Computed values

With PBEsol, we obtain for Sc4AgZn2Al (R-3m) a volume per atom of 18.6 A^3/atom.
With optB88-vdW, we obtain for ordered PtSe1.5Te0.5 (#1) a D(E) averaged from about 0.4 eV below to about 0.4 eV above EF of 0.302 states/eV per atom.